Task: estimate the r2SCAN result for magnesium aluminate (space group No. 227) (spinel, shear system (111)[-1-12], other stress components relaxed).
Answer: strain normal to the plane (at 1.4% shear strain) 0.0 %, strain normal to the plane (at 3.5% shear strain) 0.0 %, strain normal to the plane (at 7% shear strain) 0.1 %, strain normal to the plane (at 10.5% shear strain) 0.3 %, strain normal to the plane (at 14% shear strain) 0.6 % and strain normal to the plane (at 17.5% shear strain) 1.0 %

Task: estimate the r2SCAN result for an ordered alloy with B on 1 of 16 Ge sites in germanium (space group No. 227) (F-43m Ge15B cell, zero net charge, (111)[11-2] shear deformation with all other strains free to relax).
Answer: strain normal to the plane (at 1.4% shear strain) 0.0 %, strain normal to the plane (at 3.5% shear strain) 0.0 %, strain normal to the plane (at 7% shear strain) 0.0 %, strain normal to the plane (at 10.5% shear strain) 0.0 %, strain normal to the plane (at 14% shear strain) 0.1 % and strain normal to the plane (at 17.5% shear strain) 0.1 %